Relaxed structures from a DFT study of Ti on Cd's site in CdTe (F-43m)

They can include metastable forms and reference structures, such as a clean host or a free molecule. Learned potentials proposed many of the starting structures, and made any amorphous part.

A periodic cell (Cd127Te128Ti, net moment 2 μB), relaxed in DD-r2SCAN (13.3% exact exchange):
256
Lattice="-13.0835 13.0835 13.0835 13.0835 -13.0835 13.0835 13.0835 13.0835 -13.0835" pbc="T T T"
Cd 13.088 9.813 -9.813
Cd 9.813 13.088 -9.813
Te 8.177 8.177 -8.177
Te 14.719 8.178 -8.177
Te 11.448 11.448 -8.178
Te 8.177 14.719 -8.177
Cd 6.541 6.542 -6.541
Cd 13.082 6.542 -6.542
Cd 9.813 9.813 -6.542
Cd 6.542 13.083 -6.542
Te 8.177 4.906 -4.906
Te 14.718 4.907 -4.906
Te 4.906 8.177 -4.906
Te 11.447 8.178 -4.906
Te 8.177 11.448 -4.906
Te 4.907 14.719 -4.906
Cd 6.542 3.271 -3.27
Cd 13.083 3.271 -3.271
Cd 19.626 3.271 -3.27
Cd 3.27 6.542 -3.27
Cd 9.812 6.542 -3.27
Cd 16.354 6.542 -3.27
Cd 6.542 9.813 -3.27
Cd 13.083 9.813 -3.27
Cd 3.271 13.084 -3.271
Cd 9.812 13.084 -3.27
Cd 6.541 16.355 -3.27
Cd 3.27 19.627 -3.27
Te 1.623 1.624 -1.623
Te 8.177 1.635 -1.634
Te 14.719 1.636 -1.635
Te 21.262 1.635 -1.635
Te 4.906 4.906 -1.635
Te 11.448 4.907 -1.635
Te 17.99 4.906 -1.635
Te 1.635 8.177 -1.634
Te 8.176 8.177 -1.635
Te 14.719 8.177 -1.635
Te 4.906 11.448 -1.635
Te 11.448 11.448 -1.635
Te 1.635 14.719 -1.635
Te 8.177 14.719 -1.635
Te 4.906 17.99 -1.635
Te 1.635 21.262 -1.635
Ti 0 0 0.001
Cd 6.54 0 0.001
Cd 13.083 0 0.001
Cd 19.626 0 0.001
Cd 3.27 3.271 -0.004
Cd 9.812 3.271 0.001
Cd 16.354 3.271 0.001
Cd 0 6.541 0.001
Cd 6.541 6.542 0.001
Cd 13.083 6.542 0.001
Cd 3.271 9.813 0.001
Cd 9.812 9.813 0.001
Cd 0 13.084 0.001
Cd 6.541 13.084 0.001
Cd 3.271 16.355 0.001
Cd 0 19.627 0.001
Te 1.623 -1.623 1.624
Te 8.177 -1.635 1.636
Te 14.719 -1.635 1.636
Te 21.262 -1.635 1.636
Te -1.624 1.624 1.624
Te 4.905 1.636 1.636
Te 11.448 1.636 1.636
Te 17.99 1.635 1.636
Te 1.635 4.905 1.636
Te 8.177 4.906 1.636
Te 14.719 4.907 1.636
Te -1.635 8.178 1.636
Te 4.906 8.177 1.636
Te 11.448 8.177 1.636
Te 1.635 11.448 1.636
Te 8.177 11.448 1.636
Te -1.636 14.719 1.636
Te 4.906 14.719 1.636
Te 1.635 17.99 1.636
Te -1.636 21.262 1.636
Cd 6.542 -3.27 3.271
Cd 13.083 -3.271 3.272
Cd 19.626 -3.27 3.271
Cd 3.27 -0.004 3.271
Cd 9.812 0 3.271
Cd 16.354 0 3.271
Cd -0.005 3.27 3.271
Cd 6.54 3.271 3.271
Cd 13.083 3.271 3.272
Cd 19.625 3.271 3.271
Cd -3.271 6.542 3.271
Cd 3.27 6.541 3.271
Cd 9.812 6.542 3.272
Cd 16.354 6.542 3.271
Cd 0 9.813 3.271
Cd 6.541 9.813 3.272
Cd 13.083 9.813 3.271
Cd -3.271 13.084 3.272
Cd 3.271 13.084 3.272
Cd 9.812 13.084 3.271
Cd 0 16.355 3.271
Cd 6.541 16.355 3.271
Cd -3.271 19.626 3.271
Cd 3.27 19.625 3.271
Te 8.177 -4.906 4.907
Te 14.718 -4.907 4.907
Te 4.906 -1.635 4.907
Te 11.448 -1.635 4.907
Te 17.99 -1.635 4.907
Te 1.635 1.635 4.906
Te 8.177 1.636 4.907
Te 14.719 1.636 4.907
Te -1.636 4.906 4.907
Te 4.906 4.907 4.907
Te 11.448 4.907 4.907
Te 17.99 4.906 4.907
Te -4.907 8.177 4.907
Te 1.635 8.177 4.907
Te 8.177 8.178 4.907
Te 14.719 8.178 4.907
Te -1.636 11.448 4.907
Te 4.907 11.449 4.907
Te 11.448 11.449 4.907
Te -4.907 14.719 4.907
Te 1.635 14.719 4.907
Te 8.177 14.719 4.907
Te -1.636 17.99 4.907
Te 4.906 17.99 4.907
Cd 6.542 -6.542 6.542
Cd 13.082 -6.542 6.543
Cd 3.27 -3.27 6.543
Cd 9.812 -3.271 6.542
Cd 16.354 -3.271 6.542
Cd 0 0 6.541
Cd 6.541 0.001 6.542
Cd 13.083 0 6.542
Cd -3.271 3.271 6.543
Cd 3.27 3.271 6.541
Cd 9.812 3.271 6.542
Cd 16.354 3.271 6.542
Cd -6.542 6.542 6.542
Cd 0 6.542 6.542
Cd 6.541 6.542 6.542
Cd 13.084 6.542 6.543
Cd -3.271 9.813 6.542
Cd 3.271 9.813 6.542
Cd 9.813 9.813 6.542
Cd -6.543 13.083 6.543
Cd 0 13.084 6.542
Cd 6.542 13.085 6.543
Cd -3.271 16.355 6.542
Cd 3.271 16.355 6.542
Te 8.177 -8.177 8.178
Te 14.719 -8.177 8.178
Te 4.906 -4.906 8.178
Te 11.448 -4.906 8.178
Te 1.635 -1.635 8.178
Te 8.176 -1.635 8.177
Te 14.719 -1.635 8.178
Te -1.635 1.635 8.178
Te 4.906 1.636 8.178
Te 11.448 1.636 8.178
Te -4.907 4.907 8.178
Te 1.635 4.906 8.178
Te 8.177 4.907 8.178
Te 14.719 4.907 8.178
Te -8.178 8.177 8.178
Te -1.636 8.177 8.177
Te 4.906 8.178 8.178
Te 11.448 8.178 8.178
Te -4.907 11.448 8.178
Te 1.635 11.448 8.178
Te 8.177 11.448 8.178
Te -8.178 14.719 8.178
Te -1.636 14.719 8.178
Te 4.906 14.72 8.178
Cd 13.088 -9.813 9.814
Cd 9.813 -6.543 9.814
Cd 6.541 -3.271 9.813
Cd 13.083 -3.271 9.813
Cd 3.271 0 9.813
Cd 9.812 0 9.813
Cd 0 3.271 9.813
Cd 6.541 3.271 9.813
Cd 13.083 3.271 9.813
Cd -3.271 6.542 9.813
Cd 3.271 6.542 9.813
Cd 9.813 6.542 9.814
Cd -6.543 9.813 9.814
Cd 0 9.813 9.813
Cd 6.541 9.813 9.814
Cd 13.079 9.813 9.814
Cd -9.814 13.088 9.814
Cd -3.271 13.084 9.813
Cd 3.271 13.084 9.813
Cd 9.813 13.079 9.814
Te 11.448 -8.178 11.449
Te 8.177 -4.906 11.448
Te 4.906 -1.635 11.449
Te 11.448 -1.635 11.448
Te 1.635 1.636 11.449
Te 8.177 1.636 11.449
Te -1.636 4.907 11.449
Te 4.906 4.907 11.449
Te 11.448 4.907 11.449
Te -4.907 8.178 11.448
Te 1.635 8.177 11.449
Te 8.177 8.178 11.448
Te -8.179 11.448 11.449
Te -1.636 11.448 11.449
Te 4.906 11.449 11.449
Te 11.46 11.46 11.461
Cd 9.813 -9.813 13.088
Cd 6.542 -6.542 13.083
Cd 3.271 -3.271 13.084
Cd 9.812 -3.271 13.084
Cd 0 0 13.084
Cd 6.541 0 13.084
Cd -3.271 3.271 13.084
Cd 3.271 3.271 13.084
Cd 9.812 3.271 13.084
Cd -6.542 6.542 13.083
Cd 0 6.542 13.084
Cd 6.542 6.542 13.085
Cd -9.814 9.814 13.088
Cd -3.271 9.813 13.084
Cd 3.271 9.813 13.084
Cd 9.813 9.814 13.08
Te 8.177 -8.177 14.72
Te 4.906 -4.907 14.719
Te 1.635 -1.635 14.719
Te 8.177 -1.635 14.72
Te -1.636 1.636 14.719
Te 4.906 1.636 14.72
Te -4.907 4.907 14.719
Te 1.635 4.907 14.72
Te 8.177 4.907 14.72
Te -8.178 8.178 14.72
Te -1.636 8.177 14.72
Te 4.906 8.178 14.72
Cd 6.541 -3.271 16.355
Cd 3.271 0 16.355
Cd 0 3.271 16.355
Cd 6.541 3.271 16.355
Cd -3.271 6.542 16.355
Cd 3.271 6.542 16.355
Te 4.906 -1.636 17.991
Te 1.635 1.635 17.99
Te -1.636 4.906 17.991
Te 4.906 4.906 17.991
Cd 3.27 -3.27 19.627
Cd 0 0 19.627
Cd -3.271 3.271 19.627
Cd 3.27 3.271 19.625
Te 1.635 -1.635 21.263
Te -1.636 1.636 21.263

A periodic cell (Cd127Te128Ti, charge +1, net moment 1 μB), relaxed in r2SCAN:
256
Lattice="-13.1149 13.1149 13.1149 13.1149 -13.1149 13.1149 13.1149 13.1149 -13.1149" pbc="T T T"
Cd 13.081 9.827 -9.821
Cd 9.827 13.082 -9.821
Te 8.196 8.197 -8.197
Te 14.753 8.214 -8.208
Te 11.477 11.477 -8.179
Te 8.213 14.753 -8.208
Cd 6.554 6.555 -6.556
Cd 13.113 6.564 -6.561
Cd 6.564 13.113 -6.561
Cd 9.826 9.826 -6.542
Te 8.192 4.916 -4.917
Te 14.755 4.925 -4.924
Te 4.915 8.192 -4.917
Te 11.476 8.195 -4.913
Te 8.195 11.476 -4.913
Te 4.924 14.756 -4.924
Cd 13.115 3.284 -3.284
Cd 19.665 3.285 -3.284
Cd 9.833 6.554 -3.276
Cd 16.394 6.557 -3.277
Cd 6.553 9.833 -3.276
Cd 13.112 9.832 -3.267
Cd 3.283 13.116 -3.284
Cd 9.832 13.112 -3.267
Cd 6.557 16.394 -3.277
Cd 3.284 19.666 -3.284
Te 8.204 1.64 -1.642
Te 14.751 1.641 -1.642
Te 21.305 1.633 -1.633
Te 4.891 4.891 -1.643
Te 11.476 4.918 -1.641
Te 18.035 4.916 -1.636
Te 8.183 8.184 -1.638
Te 14.757 8.193 -1.636
Te 4.917 11.477 -1.641
Te 11.471 11.471 -1.633
Te 1.64 14.751 -1.643
Te 8.193 14.757 -1.636
Te 4.915 18.035 -1.636
Te 1.633 21.305 -1.633
Ti -0.001 0 0
Cd 6.584 0 0
Cd 13.114 0 0
Cd 19.645 0 0
Cd 3.277 3.278 0.029
Cd 9.843 3.28 0.002
Cd 16.385 3.28 -0.002
Cd 6.541 6.542 -0.002
Cd -0.001 6.585 0
Cd 13.114 6.556 0
Cd 3.279 9.844 0.002
Cd 9.826 9.827 -0.002
Cd -0.001 13.115 0
Cd 6.555 13.115 0
Cd 3.279 16.386 -0.002
Cd -0.001 19.645 0
Te 1.56 -1.561 1.596
Te 8.204 -1.641 1.642
Te 14.751 -1.641 1.642
Te 21.305 -1.633 1.632
Te -1.561 1.56 1.596
Te 4.923 1.633 1.632
Te 11.478 1.641 1.642
Te 18.024 1.64 1.642
Te 1.633 4.924 1.633
Te 8.194 4.916 1.636
Te 14.752 4.918 1.641
Te -1.641 8.205 1.642
Te 4.915 8.195 1.636
Te 11.472 8.194 1.636
Te 1.64 11.479 1.642
Te 8.193 11.472 1.636
Te -1.641 14.751 1.642
Te 4.917 14.753 1.641
Te 1.64 18.025 1.642
Te -1.634 21.305 1.632
Cd 6.561 -3.272 3.279
Cd 13.115 -3.283 3.284
Cd 19.665 -3.285 3.283
Cd 3.287 0.033 3.294
Cd 9.843 0.002 3.283
Cd 16.385 -0.002 3.283
Cd 0.033 3.288 3.294
Cd 6.563 3.285 3.283
Cd 13.113 3.283 3.284
Cd 19.668 3.272 3.279
Cd -3.272 6.561 3.279
Cd 3.284 6.564 3.284
Cd 9.835 6.557 3.277
Cd 16.396 6.554 3.276
Cd 0.002 9.844 3.283
Cd 6.557 9.835 3.277
Cd 13.117 9.833 3.267
Cd -3.284 13.116 3.284
Cd 3.283 13.114 3.284
Cd 9.832 13.117 3.267
Cd -0.003 16.386 3.283
Cd 6.553 16.397 3.276
Cd -3.285 19.666 3.283
Cd 3.271 19.668 3.279
Te 8.192 -4.916 4.916
Te 14.755 -4.925 4.924
Te 4.9 -1.638 4.907
Te 11.476 -1.642 4.921
Te 18.035 -1.638 4.917
Te 1.637 1.637 4.936
Te 8.194 1.638 4.917
Te 14.752 1.642 4.921
Te -1.639 4.901 4.907
Te 4.917 4.918 4.918
Te 11.473 4.925 4.924
Te 18.037 4.916 4.917
Te -4.916 8.192 4.917
Te 1.637 8.195 4.918
Te 8.197 8.198 4.918
Te 14.753 8.195 4.913
Te -1.643 11.477 4.921
Te 4.924 11.474 4.924
Te 11.473 11.474 4.905
Te -4.925 14.756 4.924
Te 1.641 14.753 4.921
Te 8.195 14.754 4.913
Te -1.638 18.035 4.918
Te 4.915 18.038 4.916
Cd 9.839 9.84 6.547
Cd 6.554 -6.555 6.556
Cd 3.275 -3.275 6.568
Cd 9.835 -3.279 6.557
Cd 16.394 -3.28 6.557
Cd 0 0 6.588
Cd 6.55 0.001 6.553
Cd 13.114 0 6.557
Cd -3.276 3.275 6.568
Cd 3.288 3.288 6.573
Cd 9.835 3.28 6.557
Cd 16.394 3.279 6.557
Cd -6.555 6.555 6.556
Cd 0.001 6.551 6.554
Cd 6.559 6.56 6.559
Cd 13.116 6.564 6.561
Cd -3.28 9.835 6.557
Cd 3.279 9.836 6.558
Cd -0.001 13.115 6.558
Cd 6.564 13.116 6.561
Cd -3.28 16.394 6.558
Cd 3.279 16.395 6.557
Te 8.196 -8.197 8.196
Te 4.917 -4.917 8.196
Te 11.476 -4.92 8.197
Te 1.64 -1.641 8.21
Te 8.189 -1.641 8.191
Te 14.756 -1.638 8.194
Te -1.641 1.641 8.21
Te 4.919 1.638 8.201
Te 11.472 1.638 8.194
Te -4.918 4.917 8.196
Te 1.638 4.92 8.201
Te 8.199 4.923 8.198
Te 14.752 4.92 8.197
Te -8.197 8.197 8.196
Te -1.641 8.19 8.191
Te 4.922 8.199 8.198
Te 11.476 8.214 8.207
Te -4.921 11.477 8.197
Te 1.637 11.473 8.194
Te 8.213 11.477 8.208
Te -1.639 14.757 8.194
Te 4.92 14.753 8.197
Cd 9.83 -6.551 9.831
Cd 16.386 -6.553 9.836
Cd 6.557 -3.28 9.837
Cd 13.112 -3.271 9.831
Cd 3.282 0.002 9.848
Cd 9.831 -0.001 9.83
Cd 0.002 3.282 9.848
Cd 6.561 3.282 9.839
Cd 13.116 3.271 9.831
Cd -3.28 6.557 9.837
Cd 3.281 6.561 9.839
Cd 9.842 6.553 9.836
Cd -6.551 9.83 9.831
Cd -0.002 9.831 9.831
Cd 6.553 9.843 9.836
Cd 13.147 9.827 9.821
Cd -3.271 13.113 9.832
Cd 3.27 13.117 9.832
Cd 9.827 13.148 9.821
Cd -6.554 16.387 9.836
Te 11.481 -8.191 11.482
Te 8.198 -4.92 11.479
Te 14.755 -4.91 11.472
Te 4.921 -1.643 11.479
Te 11.473 -1.636 11.472
Te 1.643 1.643 11.482
Te 8.197 1.638 11.474
Te -1.643 4.921 11.479
Te 4.931 4.931 11.476
Te 11.474 4.91 11.472
Te -4.921 8.199 11.479
Te 1.637 8.197 11.474
Te 8.223 8.223 11.471
Te -8.191 11.481 11.482
Te -1.637 11.474 11.472
Te 4.909 11.475 11.472
Te 11.554 11.554 11.518
Cd 9.837 -9.837 13.086
Cd 6.573 -6.573 13.117
Cd 3.288 -3.288 13.117
Cd 9.835 -3.271 13.113
Cd 0 0 13.115
Cd 6.559 0 13.115
Cd -3.289 3.288 13.117
Cd 3.288 3.288 13.113
Cd 9.835 3.271 13.117
Cd -6.574 6.573 13.117
Cd 0 6.559 13.115
Cd 6.573 6.573 13.113
Cd -9.838 9.837 13.086
Cd -3.272 9.835 13.113
Cd 3.271 9.835 13.117
Cd 9.837 9.837 13.144
Te 1.643 -1.644 14.748
Te -1.644 1.644 14.748
Te 8.223 -8.224 14.758
Te 4.931 -4.931 14.753
Te 8.197 -1.638 14.756
Te 4.921 1.643 14.751
Te -4.932 4.931 14.753
Te 1.642 4.921 14.751
Te 8.198 4.92 14.75
Te -8.224 8.223 14.758
Te -1.638 8.197 14.756
Te 4.92 8.199 14.75
Cd 6.561 -3.282 16.391
Cd 3.282 -0.002 16.382
Cd -0.003 3.282 16.382
Cd 6.557 3.28 16.392
Cd -3.282 6.561 16.39
Cd 3.279 6.558 16.392
Te 4.919 -1.639 18.028
Te 1.64 1.641 18.019
Te -1.639 4.92 18.028
Te 4.917 4.917 18.033
Cd -0.001 0 19.642
Cd 3.288 -3.289 19.656
Cd 6.55 -0.001 19.676
Cd -3.289 3.289 19.656
Cd 3.275 3.275 19.662
Cd -0.002 6.551 19.676
Te 1.637 -1.637 21.293
Te -1.638 1.638 21.293
Te 4.9 1.638 21.323
Te 1.638 4.901 21.322
Cd 3.287 -0.033 22.936
Cd -0.034 3.288 22.936
Te 1.56 1.56 24.633

A periodic cell (Cd127Te128Ti, net moment 2 μB), relaxed in r2SCAN:
256
Lattice="-13.1149 13.1149 13.1149 13.1149 -13.1149 13.1149 13.1149 13.1149 -13.1149" pbc="T T T"
Cd 13.12 9.843 -9.841
Cd 9.842 13.121 -9.841
Te 8.196 8.197 -8.196
Te 14.753 8.201 -8.2
Te 11.476 11.477 -8.198
Te 8.2 14.754 -8.2
Cd 6.557 6.557 -6.557
Cd 13.114 6.56 -6.56
Cd 9.836 9.837 -6.559
Cd 6.559 13.115 -6.559
Te 8.195 4.917 -4.918
Te 14.753 4.92 -4.92
Te 4.917 8.196 -4.918
Te 11.475 8.197 -4.918
Te 8.196 11.476 -4.918
Te 4.919 14.754 -4.919
Cd 6.557 3.278 -3.278
Cd 13.115 3.28 -3.28
Cd 19.673 3.278 -3.277
Cd 3.277 6.557 -3.278
Cd 9.835 6.557 -3.279
Cd 16.393 6.557 -3.279
Cd 6.557 9.836 -3.279
Cd 13.114 9.836 -3.279
Cd 3.279 13.116 -3.279
Cd 9.836 13.115 -3.278
Cd 6.557 16.394 -3.278
Cd 3.277 19.674 -3.277
Te 1.614 1.614 -1.613
Te 8.197 1.639 -1.639
Te 14.753 1.64 -1.639
Te 21.313 1.639 -1.638
Te 4.914 4.915 -1.638
Te 11.475 4.918 -1.64
Te 18.033 4.918 -1.64
Te 1.639 8.197 -1.639
Te 8.195 8.195 -1.639
Te 14.754 8.197 -1.639
Te 4.918 11.476 -1.64
Te 11.475 11.475 -1.639
Te 1.639 14.754 -1.639
Te 8.196 14.755 -1.639
Te 4.917 18.034 -1.639
Te 1.639 21.314 -1.638
Ti 0 0.001 0.001
Cd 6.555 0 0.001
Cd 13.114 0 0
Cd 19.674 0 0.001
Cd 3.273 3.274 -0.004
Cd 9.836 3.279 0
Cd 16.393 3.279 0
Cd 0 6.556 0
Cd 6.555 6.556 0
Cd 13.114 6.558 0
Cd 3.279 9.836 0
Cd 9.835 9.835 -0.001
Cd 0 13.115 0.001
Cd 6.557 13.115 0
Cd 3.278 16.394 0.001
Cd 0 19.674 0.001
Te 1.614 -1.612 1.615
Te 8.197 -1.638 1.64
Te 14.753 -1.639 1.64
Te 21.313 -1.638 1.64
Te -1.613 1.614 1.615
Te 4.917 1.64 1.64
Te 11.475 1.64 1.64
Te 18.032 1.639 1.639
Te 1.639 4.917 1.64
Te 8.197 4.919 1.64
Te 14.753 4.918 1.64
Te -1.639 8.197 1.639
Te 4.918 8.197 1.64
Te 11.475 8.197 1.639
Te 1.64 11.476 1.64
Te 8.196 11.475 1.639
Te -1.64 14.754 1.64
Te 4.918 14.754 1.64
Te 1.639 18.033 1.64
Te -1.639 21.314 1.64
Cd 6.557 -3.277 3.279
Cd 13.114 -3.28 3.28
Cd 19.673 -3.277 3.279
Cd 3.273 -0.004 3.274
Cd 9.836 0.001 3.28
Cd 16.392 0 3.279
Cd -0.005 3.274 3.274
Cd 6.557 3.279 3.279
Cd 13.114 3.28 3.28
Cd 19.672 3.278 3.278
Cd -3.278 6.557 3.278
Cd 3.278 6.557 3.279
Cd 9.836 6.558 3.279
Cd 16.393 6.558 3.279
Cd 0 9.836 3.279
Cd 6.558 9.836 3.28
Cd 13.114 9.836 3.279
Cd -3.28 13.115 3.28
Cd 3.28 13.114 3.28
Cd 9.836 13.115 3.279
Cd 0 16.393 3.279
Cd 6.557 16.394 3.279
Cd -3.278 19.674 3.279
Cd 3.277 19.673 3.279
Te 8.196 -4.917 4.918
Te 14.753 -4.92 4.92
Te 4.915 -1.638 4.915
Te 11.475 -1.639 4.919
Te 18.032 -1.639 4.918
Te 1.639 1.64 4.918
Te 8.197 1.641 4.919
Te 14.753 1.64 4.919
Te -1.639 4.915 4.915
Te 4.919 4.919 4.919
Te 11.476 4.921 4.921
Te 18.033 4.918 4.918
Te -4.918 8.196 4.918
Te 1.64 8.197 4.919
Te 8.198 8.198 4.92
Te 14.754 8.197 4.919
Te -1.64 11.475 4.919
Te 4.92 11.476 4.921
Te 11.476 11.476 4.918
Te -4.92 14.753 4.92
Te 1.639 14.754 4.919
Te 8.197 14.754 4.919
Te -1.64 18.033 4.918
Te 4.917 18.034 4.918
Cd 6.557 -6.558 6.558
Cd 13.114 -6.56 6.56
Cd 3.278 -3.277 6.558
Cd 9.836 -3.279 6.558
Cd 16.393 -3.279 6.558
Cd 0 0.001 6.556
Cd 6.556 0.001 6.556
Cd 13.114 0.001 6.558
Cd -3.278 3.278 6.558
Cd 3.279 3.279 6.557
Cd 9.836 3.28 6.559
Cd 16.393 3.28 6.558
Cd -6.558 6.558 6.558
Cd 0 6.556 6.556
Cd 6.558 6.558 6.559
Cd 13.115 6.561 6.561
Cd -3.28 9.836 6.558
Cd 3.279 9.836 6.559
Cd 9.837 9.838 6.559
Cd -6.56 13.114 6.56
Cd 0 13.115 6.558
Cd 6.56 13.115 6.561
Cd -3.28 16.393 6.558
Cd 3.279 16.393 6.558
Te 8.197 -8.197 8.197
Te 14.753 -8.201 8.201
Te 4.917 -4.918 8.196
Te 11.475 -4.918 8.197
Te 1.639 -1.638 8.197
Te 8.195 -1.639 8.196
Te 14.754 -1.639 8.197
Te -1.639 1.64 8.198
Te 4.918 1.64 8.198
Te 11.475 1.64 8.198
Te -4.918 4.918 8.196
Te 1.64 4.918 8.198
Te 8.198 4.92 8.199
Te 14.754 4.919 8.198
Te -8.198 8.197 8.197
Te -1.64 8.195 8.196
Te 4.919 8.198 8.199
Te 11.476 8.201 8.202
Te -4.919 11.475 8.198
Te 1.639 11.475 8.197
Te 8.2 11.477 8.202
Te -8.201 14.753 8.201
Te -1.64 14.754 8.197
Te 4.918 14.754 8.198
Cd 13.12 -9.842 9.842
Cd 9.837 -6.559 9.837
Cd 6.557 -3.279 9.836
Cd 13.114 -3.279 9.836
Cd 3.279 0.001 9.837
Cd 9.835 0 9.836
Cd 0 3.279 9.837
Cd 6.558 3.28 9.837
Cd 13.115 3.279 9.837
Cd -3.28 6.558 9.837
Cd 3.279 6.558 9.837
Cd 9.837 6.558 9.839
Cd -6.56 9.837 9.838
Cd -0.001 9.835 9.836
Cd 6.558 9.838 9.839
Cd 13.11 9.843 9.843
Cd -9.842 13.12 9.842
Cd -3.279 13.115 9.836
Cd 3.278 13.115 9.837
Cd 9.842 13.11 9.843
Te 11.476 -8.198 11.476
Te 8.197 -4.919 11.475
Te 4.918 -1.64 11.476
Te 11.475 -1.639 11.476
Te 1.64 1.64 11.476
Te 8.197 1.639 11.476
Te -1.64 4.918 11.476
Te 4.92 4.92 11.477
Te 11.476 4.918 11.478
Te -4.919 8.197 11.476
Te 1.639 8.197 11.476
Te 8.2 8.201 11.478
Te -8.199 11.476 11.477
Te -1.64 11.475 11.476
Te 4.917 11.476 11.477
Te 11.501 11.502 11.503
Cd 9.842 -9.842 13.121
Cd 6.559 -6.56 13.115
Cd 3.279 -3.28 13.115
Cd 9.836 -3.279 13.115
Cd 0 0 13.115
Cd 6.557 0 13.115
Cd -3.28 3.28 13.116
Cd 3.28 3.28 13.115
Cd 9.836 3.279 13.116
Cd -6.56 6.56 13.115
Cd -0.001 6.558 13.116
Cd 6.56 6.56 13.116
Cd -9.842 9.843 13.121
Cd -3.279 9.836 13.115
Cd 3.278 9.836 13.116
Cd 9.842 9.842 13.111
Te 8.2 -8.2 14.754
Te 4.919 -4.92 14.754
Te 1.639 -1.64 14.754
Te 8.196 -1.64 14.755
Te -1.64 1.64 14.754
Te 4.918 1.639 14.754
Te -4.92 4.92 14.755
Te 1.639 4.918 14.755
Te 8.197 4.918 14.756
Te -8.201 8.201 14.754
Te -1.64 8.197 14.755
Te 4.918 8.197 14.755
Cd 6.557 -3.279 16.394
Cd 3.278 0 16.394
Cd -0.001 3.279 16.394
Cd 6.557 3.279 16.394
Cd -3.279 6.558 16.394
Cd 3.278 6.557 16.394
Te 4.917 -1.64 18.033
Te 1.638 1.639 18.033
Te -1.64 4.918 18.033
Te 4.917 4.917 18.034
Cd 3.277 -3.278 19.674
Cd 0 0 19.675
Cd -3.278 3.278 19.674
Cd 3.277 3.277 19.673
Te 1.639 -1.639 21.314
Te -1.639 1.639 21.314
